First-principles data

CH3NH(ads) → CH3N(ads) + H(ads) on Al/Cu-terminated θ-CuAl2(101) was studied in r2SCAN+rVV10//rev-vdW-DF2 (remark: the same calculation in rev-vdW-DF2 missed its lab check), where its activation barrier from the adsorbed reactant equals 1.58 eV.
The band of the symmetric N-H stretch of hydrogen-bonded NH2 bonded to Si (6 modes per cell) at the reacting site before the step N-H* + HfCl4 → N-HfCl3* + HCl on β-Si3N4(10-10) with 4.5 NH2 and 4.5 NH per nm² (1.3 nm² cell) was studied in rev-vdW-DF2 (remark: not checked against measurements), where its infrared intensity (per cell, field normal to the surface) equals 13 km/mol.